First-principles data

LaPdAgSi2 [I-4m2]
functional: r2SCAN
DOS at EF: 0.36 per eV per atom

MnPtCuGa [F-43m]
functional: r2SCAN
DOS at EF: 0.32 per eV per atom

Sc4WRu5 [P4/mmm]
functional: r2SCAN
DOS at EF: 0.49 per eV per atom

AgMnO3 [Im-3]
functional: r2SCAN+U
DOS at EF: 0.19 per eV per atom

Cu2CoFe3(PO4)6 [P1]
functional: r2SCAN+U
DOS at EF: 0.21 per eV per atom

Sc3Ru3Sn2Si [P-62m]
functional: r2SCAN
DOS at EF: 0.28 per eV per atom

Sc2MnSnC [P4/mmm]
functional: r2SCAN
DOS at EF: 0.18 per eV per atom

LaRh6Si4 [P-6m2]
functional: r2SCAN
DOS at EF: 0.31 per eV per atom

NbNiRhIn [F-43m]
functional: r2SCAN
DOS at EF: 0.78 per eV per atom

La7Fe4C9 [C2/m]
functional: r2SCAN
DOS at EF: 0.22 per eV per atom

CeRu2Ge2 [I4/mmm]
functional: r2SCAN
DOS at EF: 0.58 per eV per atom

La8RuSn2 [C2/m]
functional: r2SCAN
DOS at EF: 1.02 per eV per atom

Sc4Ga5Al [P4/m]
functional: r2SCAN
DOS at EF: 0.48 per eV per atom

YScAl3Si2 [Cm]
functional: r2SCAN
DOS at EF: 0.29 per eV per atom

LaAg10Zn2 [Fmmm]
functional: r2SCAN
DOS at EF: 0.36 per eV per atom

VRuIr2 [P4/mmm]
functional: r2SCAN
DOS at EF: 0.66 per eV per atom

Ba4CaMg5 [P4/mmm]
functional: r2SCAN
DOS at EF: 0.78 per eV per atom

BaAgAlSn2 [I-4m2]
functional: r2SCAN
DOS at EF: 0.22 per eV per atom

Ba2SrSnO [Imma]
functional: r2SCAN+rVV10
DOS at EF: 0.016 per eV per atom

MnNi7As2Te2 [I4/mmm]
functional: r2SCAN
DOS at EF: 0.47 per eV per atom

La4AgTe3 [P2/c]
functional: r2SCAN+rVV10
DOS at EF: 0.82 per eV per atom

LaMg5Ir2 [Immm]
functional: r2SCAN
DOS at EF: 0.39 per eV per atom

TiTa2Si6 [C222]
functional: r2SCAN
DOS at EF: 0.21 per eV per atom

Sc6As3SeS2 [C2/m]
functional: r2SCAN
DOS at EF: 0.38 per eV per atom